formula	symmetry	functional	interband ε2 (0.5 eV)	interband ε2 (0.75 eV)	interband ε2 (1 eV)	interband ε2 (1.25 eV)	interband ε2 (1.5 eV)	interband ε2 (2 eV)
orthorhombic Hf2Ir3Al9	#63	r2SCAN	14	14	16	23	24	29